DFT results

Task: estimate the r2SCAN+rVV10 result for amorphous SiNH (atomic ratio Si:N:H = 40:35:25, density 2.564 g/cm³) (remark: a learned potential made the glass).
Answer: Young's modulus 161 GPa, average bond distance 1.814 Å, formation energy -0.619 eV atom⁻¹ and pressure P 3.1 GPa

Task: estimate the r2SCAN+rVV10 result for amorphous C (density 2.869 g/cm³) (remark: a learned potential made the glass).
Answer: Young's modulus 569 GPa, mean number of nearest neighbours 3.54, average bond distance 1.516 Å, formation energy 0.648 eV atom⁻¹ and pressure P -0.050 GPa

Q: What does r2SCAN+rVV10 give for amorphous silicon-boron-carbon (6 at.% Si, 36 at.% B and 58 at.% C, density 3.066 g/cm³) (remark: a learned potential made the glass)?
A: The Young's modulus is 508 GPa, the mean number of nearest neighbours is 4.33, the average bond distance is 1.656 Å, the formation energy is 0.498 eV atom⁻¹ and the pressure P is 18 GPa.

Task: estimate the r2SCAN+rVV10 result for amorphous B65N35 at 2.676 g/cm³ (remark: a learned potential made the glass).
Answer: Young's modulus 378 GPa, mean number of nearest neighbours 4.05, average bond distance 1.616 Å, formation energy -0.525 eV atom⁻¹ and pressure P 1.9 GPa